PBEsol on HSE06 geometries gives Ca on Ga's site next to Mn on Ga's site in wurtzite GaN [P63mc] (charge -1, spin 2, about Cs symmetry, nucleus: Ga with 4 N at 1.92 to 1.96 Å, 3.21 Å from the atom with the most spin, mean of 2 alike) (remark: the isotropic part lacks core polarization) a ⁶⁹Ga isotropic hyperfine coupling of 19.4 MHz and a ⁶⁹Ga anisotropic hyperfine parameter b (A∥ = a + 2b) of 1.11 MHz.
DFT-HSE06 predicts that a Be–Si defect pair (Be_Ga–Si_Ga) in monoclinic Ga2O3 (charge +1, spin 1/2, on the Ga site with 4 O at a mean 1.84 Å and the Ga site with 4 O at a mean 1.84 Å, about Cs symmetry, nucleus: Ga with 4 O at 1.83 to 1.87 Å, 3.37 Å from the atom with the most spin, mean of 2 alike) (remark: the isotropic part lacks core polarization) has a ⁶⁹Ga isotropic hyperfine coupling of -2.85 MHz and a ⁶⁹Ga anisotropic hyperfine parameter b (A∥ = a + 2b) of 0.42 MHz.
DFT-HSE06 predicts that interstitial Ti in zinc-blende GaAs [F-43m] (charge +2, spin 1, about C3v symmetry, nucleus: Ga with 4 As at 2.44 to 2.49 Å, 4.7 Å from the atom with the most spin, mean of 6 alike) (remark: the isotropic part lacks core polarization) has a ⁶⁹Ga isotropic hyperfine coupling of 8.42 MHz and a ⁶⁹Ga anisotropic hyperfine parameter b (A∥ = a + 2b) of 0.59 MHz.